Computed values

When tetragonal Nb₂TaRh in P4/mmm, no. 123 is calculated with rev-vdW-DF2, the volume is 16.9 Å3/atom. We ran PET-OMat-S (machine-learned potential) on tetragonal Hf₄IrAu in P4/mmm, no. 123 (+2% axial strain in the [001] direction) and found that its volume is 19.9 Å3/atom. When monoclinic Au₂AsPO₈ in C2, no. 5 (+1.2% axial strain in the [010] direction) is calculated with PET-OMat-S (machine-learned potential) (remark: doubtful: it relaxed to a cell whose proportions differ from the given one's by over 8%), the volume is 16.1 Å3/atom. When rhombohedral TaW₂B₆ in R3̄m, no. 166 is calculated with r²SCAN+rVV10, the volume is 8.9 Å3/atom. We ran DFT-PBEsol on hexagonal ScInSe₂ in P6₃/mmc, no. 194 ((0001) in-plane biaxial strain of +1%) and found that its volume is 24.4 Å3/atom. We ran GFN1-xTB (tight binding) on Sn2Si3Ge3 in Pm (-1% uniaxial strain along [001]) and found that its volume is 25.0 Å3/atom. When tetragonal CaMg₂Ag₃ in P4/mmm, no. 123 is calculated with hybrid DFT (HSE06), the volume is 20.9 Å3/atom. When rhombohedral ordered In₀.₂Ga₀.₈P₀.₄As₀.₆ in R3m, no. 160 is calculated with r²SCANh, the volume is 22.7 Å3/atom.